At the r²SCAN+rVV10 level, Ga4AsPS3 (space group Pca21) shows a K_0 of 50 GPa. Experimentally, Li2ZnTi3O8 (ordered spinel, P4332) has a density of 3.97 g/cm³ (X-ray density). At the PBEsol level, Li2ZnTi3O8 (space group #198) shows a ρ of 4.03 g/cm³ and an energy relative to competing phases of -11 meV atom⁻¹. According to r²SCAN+rVV10, CdZnBe3S5 (space group #4) has a ρ of 3.56 g/cm³, an energy relative to competing phases of 30 meV atom⁻¹ and an E_coh of 4.07 eV per atom. According to r²SCAN, tetragonal Mo5Si3 has a root-mean-square Fermi speed ⟨v_F²⟩^(1/2) of 3.62 10⁵ m/s, an unscreened plasma frequency along a of 3.51 eV, a plasma frequency ω_p along b of 3.51 eV and a Drude plasma frequency for E ∥ c of 3.21 eV. According to r²SCAN+rVV10, ordered Ba0.625Sr0.375CaSi (space group #6) has an atomic volume of 31.7 Å³/atom. At the r²SCAN level, La2CdAs2P2 (space group #4) shows a magnetic moment per atom of 0.00 Bohr magnetons per atom. At the HSE06 level, PbAs4O12 (space group #148) shows a calculated minimum vertical gap between the valence and conduction bands of 3.68 eV and a calculated band gap in the presence of spin-orbit coupling of 3.60 eV. At the r²SCAN level, Hf2Nb3AlGeSi2 (space group Pnma) shows a shear modulus of elasticity of 104 GPa and an elastic modulus (E) of 258 GPa. According to r²SCAN+rVV10, CdCO2I2 (space group #2) has a magnetic moment per atom of 0.00 Bohr magnetons per atom. According to r²SCAN, a neutral Cu-site vacancy (V_Cu) in Cs2CuNbTe4 (space group #5) has a vacancy-induced change in total magnetic moment of 0.00 Bohr magnetons. At the r²SCAN level, the (111) surface of Fe22GaB6 (space group Fm-3m) shows a specific surface energy of 2.35 J/m^2. At the r²SCAN+U level, Cr2Ti2O7 (space group #2) shows a K_0 of 209 GPa. According to r²SCAN, TmAuS2 (space group #166) (remark: 4f moments left out) has a magnetic moment per atom of 0.00 Bohr magnetons per atom. According to derived from HSE06, and from the study of self-trapping (r²SCAN+rVV10, with the carrier's self-interaction removed), with any spin-orbit correction, InSb3S6 (space group #36) has a calculated E_g (incl. any SOC shift) − STH level depth of 1.30 eV. According to r²SCAN, Al3SiCN3 (space group Cmc21) has a magnetic moment per atom of 0.00 Bohr magnetons per atom. According to r²SCAN+rVV10, a Sn2GeO6(10-10) slab (space group #150) has a specific surface energy of 1.80 J/m^2. According to r²SCAN+rVV10, a Li3In2AlTe6(110) slab (space group #122) has a specific surface energy of 0.45 J/m^2. According to HSE06, SiC2 (space group #92) has an atomic volume of 9.1 Å³/atom. According to r²SCAN+rVV10, IrNb3Mo2Te8 (space group #8) has a largest atomic magnetic moment of 0.56 Bohr magnetons, a μ_0M_s of 0.00 T and a modulus of the electron spin polarization P(E_F) of 4 %. According to r²SCAN, Ni3GeSb (space group #62) has an atomic volume of 13.8 Å³/atom. At the r²SCAN+rVV10 level, WTeSe (space group P-6m2) shows an atomic volume of 23.1 Å³/atom. According to r²SCAN+rVV10, Sc4Cr5MoO24 (space group #1) has a ρ of 3.35 g/cm³, an energy relative to competing phases of 38 meV atom⁻¹ and an E_coh of 5.66 eV per atom. At the r²SCAN+rVV10 level, Pd37Se6 (space group #38) shows an atomic volume of 16.5 Å³/atom. According to r²SCAN, Ca2Mg3CdP4 (space group P-3m1) has an E_f of -1.04 eV per atom.